Compound & Space group & Functional & Result & lab value \\
\hline
AlBPN & R3m, #160 & HSE & calculated least direct gap 2.55 eV & - \\
Be2Ge3O8 & Pmn21 & HSE & calculated least direct gap 4.04 eV & - \\
ScInSe2 & R-3m, #166 & HSE & calculated least direct gap 1.39 eV; calculated band gap with spin-orbit coupling 0.39 eV & - \\
sodium tantalate & R-3c, #167 & r²SCANh & calculated least direct gap 4.07 eV; calculated band gap with spin-orbit coupling 3.93 eV; density 7.13 g/cm³; energy above competing phases -52 meV/atom & NaTaO3 (orthorhombic perovskite, Pnma): band gap = 4.0 eV; NaTaO3 (perovskite type, Pnma): density = 7.119 g/cm³ (X-ray cell volume); NaTaO3 (perovskite, Pnma): band gap = 4.0 eV (approximate) \\